Computed values

Compound; Space group; Case; Theory; Initial modulus of elasticity [GPa]
SiC; P63mc; 4H polytype, in compression along [10-10], other stresses relaxed; r²SCAN; 503
Ru; P6_3/mmc; in tension along [2-1-10], other stresses relaxed; r²SCAN; 512
InSb; F-43m; in tension along [110], other stresses relaxed; r²SCAN; 60
Nb; Im-3m; in tension along [100], other stresses relaxed; r²SCAN; 162